First-principles data

Crystal & Space group & System & Functional & Remark & Result \\
\hline
Au3 Bi4 La3 & I$\bar{4}$3d & - & r²SCAN+rVV10 and r²SCAN & - & strongest infrared line 112 cm-1; strongest infrared line's intensity 690 km/mol; total infrared intensity 921 km/mol; highest polar longitudinal frequency 134 cm-1 \\
TiTa(PO4)3 & R3c & electrons & r²SCAN + spin-orbit coupling & The electrons are so heavy that they may hop rather than move in bands, which the calculation assumes & Seebeck coefficient at 600 K (doping 1e+18 per cm³) -803 μV/K; Seebeck coefficient at 600 K (doping 1e+19 per cm³) -605 μV/K; Seebeck coefficient at 600 K (doping 1e+20 per cm³) -406 μV/K; Seebeck coefficient at 600 K (doping 1e+21 per cm³) -205 μV/K \\
Bi1 Ga1 O6 Ru1 & P4$_{2}$nm & calculated at 600 K & DFT (r2SCAN) & - & lattice thermal conductivity (a) 4.5 W/(m K); lattice thermal conductivity (b) 4.5 W/(m K); lattice thermal conductivity (c) 5.6 W/(m K) \\
Ba3 Mo1 N4 & Pbca & - & DFT (r2SCAN) & - & highest polar longitudinal frequency 861 cm-1 \\
MoTe2 & P21/m & electrons & r²SCAN + spin-orbit coupling & The undoped crystal's own electrons and holes change the coefficient by 10 μV/K or more up to 10²⁰ per cm³ at 300 K, up to 10²¹ at 600 K and up to 10²¹ at 900 K, and the second set's often at heavier doping and lower temperature too. Those values hang on the overlap, and on giving electrons and holes the same relaxation time. r2SCAN can close a real gap. HSE06 gives these bands no gap & Seebeck coefficient at 600 K (doping 1e+18 per cm³) -13 μV/K; Seebeck coefficient at 600 K (doping 1e+19 per cm³) -14 μV/K; Seebeck coefficient at 600 K (doping 1e+20 per cm³) -27 μV/K; Seebeck coefficient at 600 K (doping 1e+21 per cm³) -65 μV/K \\
Cu1 La1 O3 & R$\bar{3}$c & calculated at 600 K & DFT (r2SCAN) & - & median free path (heat carriers) 0.98 nm; median speed (heat carriers) 2.7 km/s; median lifetime (heat carriers) 0.49 ps \\
LiInS$_{2}$ (lithium indium sulfide) & Pna2$_{1}$ & - & DFT (r2SCAN) & - & band edge's slope at 300 K (valence edge at a fixed lattice) 0.36 meV/K; band edge's zero point shift (valence edge at a fixed lattice) 91 meV; band edge's shift at 300 K (valence edge at a fixed lattice) 166 meV \\
Ni(BrO$_{4}$)$_{2}$·6H$_{2}$O & P$\bar{3}$ & - & r²SCAN+rVV10 and HSE06 & - & strongest infrared line 3576 cm-1; strongest infrared line's intensity 2782 km/mol; total infrared intensity 16205 km/mol; highest polar longitudinal frequency 3675 cm-1 \\
Nb2 Ru3 Si2 & R3m & - & HSE06 + spin-orbit coupling & - & undoped Seebeck coefficient (600 K) -249 μV/K; undoped Seebeck coefficient (900 K) -183 μV/K \\
B1 Cu1 S1 Se1 & Cc & conduction electrons & HSE06 + spin-orbit coupling & - & Seebeck coefficient at 900 K (doping 1e+18 per cm³) -547 μV/K; Seebeck coefficient at 900 K (doping 1e+19 per cm³) -352 μV/K; Seebeck coefficient at 900 K (doping 1e+20 per cm³) -185 μV/K; Seebeck coefficient at 900 K (doping 1e+21 per cm³) -94 μV/K \\
Hf1 Ni1 Si1 & Pnma & free holes & r²SCAN + spin-orbit coupling & The undoped crystal's own electrons and holes change the coefficient by 10 μV/K or more up to 10²⁰ per cm³ at 300 K, up to 10²¹ at 600 K and up to 10²¹ at 900 K, and the second set's often at heavier doping and lower temperature too. Those values, of which some even have their sign reversed, hang on the overlap, and on giving electrons and holes the same relaxation time. HSE06 gives these bands no gap & Seebeck coefficient at 600 K (doping 1e+18 per cm³) -48 μV/K; Seebeck coefficient at 600 K (doping 1e+19 per cm³) -47 μV/K; Seebeck coefficient at 600 K (doping 1e+20 per cm³) -37 μV/K; Seebeck coefficient at 600 K (doping 1e+21 per cm³) 36 μV/K \\
As4 Hf1 Pd4 Ti1 Zr1 & Pm & calculated at 600 K & DFT (r2SCAN) & metallic, and in good metals electrons carry most of the heat; the lattice part leaves out scattering by electrons, so may be too high & lattice thermal conductivity within one 100 nm grain (a) 0.95 W/(m K); lattice thermal conductivity within one 100 nm grain (b) 1.2 W/(m K); lattice thermal conductivity within one 100 nm grain (c) 1.2 W/(m K) \\
CaNb2O6 & Pbcn & at 600 K & DFT (r2SCAN) & - & lattice thermal conductivity 2.4 W/(m K); isotopically pure lattice thermal conductivity 2.4 W/(m K); lattice thermal conductivity in 100 nm grains 2.1 W/(m K); lattice thermal diffusivity 0.78 mm²/s; isochoric heat capacity 3.03 MJ/(m³ K); heat capacity weighted anharmonic linewidth percent of frequency 4.4 \\
S2 Sb2 Te1 & R3m & conduction electrons & r²SCAN + spin-orbit coupling & The undoped crystal's own electrons and holes change the coefficient by 10 μV/K or more up to 10¹⁸ per cm³ at 600 K and up to 10¹⁹ at 900 K, and the second set's often at heavier doping and lower temperature too. Those values, of which some even have their sign reversed, hang on the gap, and on giving electrons and holes the same relaxation time. r2SCAN usually makes a gap too narrow. HSE06 gives these bands a gap of 0.70 eV & Seebeck coefficient at 600 K (doping 1e+18 per cm³) -306 μV/K; Seebeck coefficient at 600 K (doping 1e+19 per cm³) -305 μV/K; Seebeck coefficient at 600 K (doping 1e+20 per cm³) -133 μV/K; Seebeck coefficient at 600 K (doping 1e+21 per cm³) -78 μV/K \\
Ge2 Hf1 O8 Zr1 & I$\bar{4}$m2 & conduction electrons & HSE06 + spin-orbit coupling & - & highest power factor over relaxation time (300 K) 4.7 ×10¹⁰ W/(m K² s); highest power factor over relaxation time (600 K) 13 ×10¹⁰ W/(m K² s); highest power factor over relaxation time (900 K) 23 ×10¹⁰ W/(m K² s) \\
B2 Fe2 Tb1 & I4/mmm & - & DFT (r2SCAN) & - & vibrational free energy (50 K) 57 meV/atom; vibrational free energy (100 K) 56 meV/atom; vibrational free energy (200 K) 45 meV/atom; vibrational free energy (298 K) 26 meV/atom; vibrational free energy (600 K) -69 meV/atom; vibrational free energy (1000 K) -252 meV/atom \\